- Sn5SeS4 (No. 12), conduction electrons: r2SCAN+SOC (remark: The undoped crystal's own electrons and holes change the coefficient by 10 μV/K or more up to 10¹⁹ per cm³ at 300 K, up to 10²⁰ at 600 K and up to 10²⁰ at 900 K, and the second set's often at heavier doping and lower temperature too. Those values hang on the gap, and on giving electrons and holes the same relaxation time. r2SCAN usually makes a gap too narrow. HSE06 gives these bands a gap of 0.13 eV) highest power factor normalised by the relaxation time at 300 K 27 ×10¹⁰ W/(m K² s), highest power factor normalised by the relaxation time at 600 K 49 ×10¹⁰ W/(m K² s), highest power factor normalised by the relaxation time at 900 K 68 ×10¹⁰ W/(m K² s)
- Mn6OF11 (No. 8): r2SCAN+U and HSE06 elastic constant C46 8.1 GPa
- Ag2GaBO4 (No. 82): r2SCAN mean onsite force constant of the silver atoms 61 N/m, mean onsite force constant of the gallium atoms 348 N/m, mean onsite force constant of the boron atoms 400 N/m, mean onsite force constant of the oxygen atoms 277 N/m
- CaZn2F6 (No. 12), conduction electrons: HSE06+SOC absolute Seebeck coefficient S(T = 600 K) at doping level N = 1e+18 cm⁻³ -506 μV K⁻¹, absolute Seebeck coefficient S(T = 600 K) at doping level N = 1e+19 cm⁻³ -310 μV K⁻¹, absolute Seebeck coefficient S(T = 600 K) at doping level N = 1e+20 cm⁻³ -133 μV K⁻¹
- LiSi2N3 (Cmc21): r2SCAN average ħω_LO 109 meV
- BiSc(BO3)2 (No. 148), holes: HSE06+SOC highest power factor normalised by the relaxation time at 300 K 28 ×10¹⁰ W/(m K² s), highest power factor normalised by the relaxation time at 600 K 45 ×10¹⁰ W/(m K² s), highest power factor normalised by the relaxation time at 900 K 49 ×10¹⁰ W/(m K² s)
- Ba4AgSb3O12 (No. 229), conduction electrons: r2SCAN+SOC (remark: The undoped crystal's own electrons and holes change the coefficient by 10 μV/K or more up to 10¹⁸ per cm³ at 600 K and up to 10¹⁹ at 900 K, and the second set's often at heavier doping and lower temperature too. Those values hang on the gap, and on giving electrons and holes the same relaxation time. r2SCAN usually makes a gap too narrow. HSE06 gives these bands a gap of 1.23 eV) absolute Seebeck coefficient S(T = 300 K) at doping level N = 1e+18 cm⁻³ -322 μV K⁻¹, absolute Seebeck coefficient S(T = 300 K) at doping level N = 1e+19 cm⁻³ -143 μV K⁻¹, absolute Seebeck coefficient S(T = 300 K) at doping level N = 1e+20 cm⁻³ -38 μV K⁻¹
- 2H-tungsten telluride: r2SCAN and r2SCAN+rVV10 high-frequency dielectric constant 14.4, lattice contribution to the permittivity ε_latt 0.69, refraction index 3.80, double refraction 1.336, sub-bandgap reflectance 0.340, high-frequency polarizability α_∞ 15.0 Å³ per formula unit